Computed values

r²SCAN predicts that Re3OsN (P-3m1) has a formation energy per atom of -0.07 eV per atom.

r²SCAN predicts that FeBe intermetallic (Pm-3m) (spin polarisation off) has a formation energy per atom of 0.28 eV per atom.

r2SCAN+rVV10 gives the sodium nickel phosphide NaNi2P2 (P4/mmm) a formation energy per atom of -0.48 eV per atom.

PBE predicts that the strontium calcium nitride Sr3Ca2N10 (C2/m) has a formation energy per atom of -0.47 eV per atom.